DFT results

formula	symmetry	system	method	remark	isotropic ¹⁷⁷Hf hyperfine coupling a [MHz]	axial ¹⁷⁷Hf hyperfine coupling b (A∥ = a + 2b) [MHz]
monoclinic hafnium(IV) oxide	P2<sub>1</sub>/c, no. 14	F<sub>O</sub>-F<sub>i</sub> associate, charge +1, spin 1/2, on the O site with 3 Hf at a mean 2.08 Å, about C1 symmetry, nucleus: Hf with 6 O at 2.04 to 2.22 Å and 2 F at 2.22 to 2.43 Å, 2.21 Å from the atom with the most spin	DD-PBE0 on HSE06 geometries	a lower, rearranged state exists; the isotropic part lacks core polarization	-8.45	0.96
hafnium(IV) silicate	I4<sub>1</sub>/amd, no. 141	point defect V<sub>Hf</sub>, charge +1, spin 1/2, about C1 symmetry, nucleus: Hf with 8 O at 2.09 to 2.28 Å, 4.56 Å from the atom with the most spin	DFT-HSE06	the state is in doubt; the isotropic part lacks core polarization	-1.14	0.05